Computed values

* Co₂Ga₂Ge (P3̄m1, no. 164), neutral vacancy on the Ge sublattice, Ge-rich: r2SCAN (remark: ends as Co on Ge's site beside a vacancy of Co) unrelaxed formation energy E_f 2.20 eV
* Pt₃Ga₇ (Im3̄m, no. 229), neutral vacancy on the Ga sublattice, site 12d at 0.25 0 0.5, Ga-rich: r2SCAN unrelaxed formation energy E_f 1.63 eV, change in total magnetic moment 0.0 Bohr magnetons
* SrAg2Si2 (I4/mmm), neutral Si vacancy, Si-rich: r2SCAN unrelaxed formation energy E_f 1.52 eV, change in total magnetic moment 0.0 Bohr magnetons
* Hf₃ZrO₈ (P1, no. 1), neutral vacancy on the Hf sublattice, site 1a at 0.53 0.5 0.94, Hf-rich: r2SCAN unrelaxed formation energy E_f 18.75 eV, change in total magnetic moment 2 Bohr magnetons
* Co₂Ta₉S₆ (P6̄2m, no. 189), neutral vacancy on the S sublattice, site 3f at 0.7 0 0, S-rich: r2SCAN unrelaxed formation energy E_f 3.23 eV, change in total magnetic moment 0.0 Bohr magnetons
* Ag₃CuIn₄Te₈ (P4̄, no. 81), neutral vacancy on the Te sublattice, site 4h at 0.24 0.25 0.13, Te-rich: r2SCAN+rVV10 unrelaxed formation energy E_f 3.17 eV, change in total magnetic moment 0.0 Bohr magnetons
* hcp rhenium, neutral Re vacancy, Re-rich: r2SCAN unrelaxed formation energy E_f 3.65 eV, change in total magnetic moment 0.0 Bohr magnetons
* La₃Mg₂Au₃Tl (Amm2, no. 38), neutral vacancy on the Mg sublattice, Mg-rich: r2SCAN unrelaxed formation energy E_f 1.61 eV
* BaSrTi₂O₆ (BST50) (P4/mmm, no. 123), neutral vacancy on the Ba sublattice, Ba-rich: r2SCAN unrelaxed formation energy E_f 10.18 eV, change in total magnetic moment 0.0 Bohr magnetons
* HfTi₅N₅ (C2/m, no. 12), neutral vacancy on the Hf sublattice, Hf-rich: r2SCAN unrelaxed formation energy E_f 4.76 eV
* Ba₂Ir₃O₉ (I23, no. 197), neutral vacancy on the Ir sublattice, Ir-rich: r2SCAN unrelaxed formation energy E_f 6.47 eV, change in total magnetic moment 4.1 Bohr magnetons
* M'-yttrium tantalate (P2/c, no. 13), neutral vacancy on the O sublattice, site 4g at 0.27 0.44 0.99, O-rich: r2SCAN unrelaxed formation energy E_f 6.45 eV, change in total magnetic moment 0.0 Bohr magnetons